formula	symmetry	experiment	theory	result
calcite-type SrCO3	-	SrCO3 (Pnma): density 3.7 g/cm³ (288 to 298 K)	r2SCAN	density 3.40 g/cm³; energy above competing phases 53 meV/atom; cohesive energy 6.00 eV/atom
silver platinum molybdenum telluride (Ag2PtMoTe6)	P-6, no. 174	-	r²SCAN+rVV10	density 8.14 g/cm³; energy above competing phases 67 meV/atom; cohesive energy 3.53 eV/atom; states at Fermi level 0.51 per eV per atom
Ti2SnO6	C2/c	-	r²SCAN+rVV10	density 5.19 g/cm³; energy above competing phases 18 meV/atom; cohesive energy 6.26 eV/atom
manganese oxide (Mn2O3)	Fdd2, no. 43	Mn2O3 (α, Ia-3): density 4.89 g/cm³ (298 K)	r²SCAN+U	density 5.18 g/cm³
cobalt iridium sulfide (CoIr2S5)	C2/c, no. 15	-	r²SCAN+rVV10	density 7.88 g/cm³; energy above competing phases 73 meV/atom; cohesive energy 4.91 eV/atom; states at Fermi level 0.10 per eV per atom
Ba1 Bi2 In4 Na2 Sb2	R-3m, no. 166	-	r²SCAN+rVV10	density 5.79 g/cm³; energy above competing phases 32 meV/atom; cohesive energy 2.77 eV/atom; states at Fermi level 0.01 per eV per atom
potassium strontium silicide (K2SrSi4)	P2_13, no. 198	-	r2SCAN	density 2.22 g/cm³; energy above competing phases 24 meV/atom; cohesive energy 3.41 eV/atom
bismuth ruthenium oxide (Bi2RuO7)	Cmcm, no. 63	-	r²SCAN+rVV10	density 7.02 g/cm³; energy above competing phases 98 meV/atom; cohesive energy 4.19 eV/atom; states at Fermi level 0.14 per eV per atom